compound & symmetry & system & experimental value & functional & remark & computed band gap [eV] \\
\hline
Ba2AlBiO6 & Fm-3m & on the lattice of Ba2ScBiO6 & - & HSE06 hybrid DFT & - & 0.31 \\
Al4NPAs2 & P-42m & (001) in-plane biaxial strain of +2%, no out-of-plane cell relaxation & - & HSE06 hybrid DFT & - & 0.69 \\
zirconium trisulfide & P21/m & +1.5% [010] uniaxial strain & unstrained ZrS3 (monoclinic, P21/m): optical gap 2.17 eV (single crystal, optical transmission) & HISS+SOC & - & 2.53 \\
Mn3Pb & Fm-3m & - & - & HISS & not the ground state & 0.00 \\
AgGaCl3Br & P1 & - & - & HSE06 hybrid DFT & - & 4.66 \\
Pb4CdSTe4 & R-3m & -1.6% biaxial strain in the (0001) plane & - & HSE06 hybrid DFT & - & 0.70 \\
LaYAl2In2 & P-3m1 & on the lattice of LaYZn2In2 & - & r2SCAN meta-GGA & - & 0.00 \\
ordered Mg0.5Zn0.5S & R3m & constrained to the MgZnSe2 lattice & - & DSH & - & 3.65 \\
Cs2RbTlCl4 & I4/mmm & - & - & DSH+SOC & - & 6.06 \\
half-Heusler ZrCoAs & - & -2.4% (001) biaxial strain & - & SCAN0 & - & 2.74 \\
rutile SnO2 & P42/mnm & -0.75% biaxial strain in the (100) plane & unstrained SnO2 (P42/mnm): band gap 3.5 eV (approximate) & QSGW & - & 4.04 \\
GeTe2 & P41212 & - & GeTe2 (phase not stated): optical gap 0.81 eV (film, annealed at 160 °C, partly crystallised, Tauc plot) & HSE06 hybrid DFT & - & 1.03 \\